We ran DFT (PBEsol) on the CuAl2-type Zr2Rh(101) surface (8.4-Å-thick slab) and found that its E_vac − EF is 3.80 eV.
We ran DFT (r2SCAN) on the WTiC2(11-20) surface (R-3m, no. 166) (6.1-Å-thick slab) and found that its mean density of states in a window of roughly ±0.2 eV centred on EF is 0.402 states/eV per atom.
When a sheet of BAs (boron arsenide) (P3m1, no. 156) (number of layers: 2) is calculated with PW91 (remark: doubtful), the EA is 4.26 eV.
When the ordered Hf0.5Ti0.5Si(110) surface (P21/m, no. 11) (15.1-Å-thick slab) is calculated with DFT (PBE), the mean NN distance is 2.518 Å, the z_max − z_min of the slab's atomic positions is 13.83 Å and the shortest interatomic distance d_min is 2.378 Å.
We ran SevenNet-0 (machine-learned potential) on Mg_Zn in zinc aluminate spinel (1-in-4 replacement) and found that its substitution energy is -2.54 eV.
We ran DFT (PBEsol) on the SnIn(010) surface (C2/m, no. 12) (8.4-Å-thick slab) and found that its mean NN distance is 3.205 Å, its z_max − z_min of the slab's atomic positions is 6.590 Å and its shortest interatomic distance d_min is 3.135 Å.
When the Mg2ZnSTe2(11-20) surface (P3m1, no. 156) (6.5-Å-thick slab) is calculated with HSE06@PBE, the IP is 6.19 eV.
We ran DFT (PBEsol) on Mo_Ta in behierite (BTaO4) (1-in-6 replacement) and found that its substitution energy is 4.24 eV.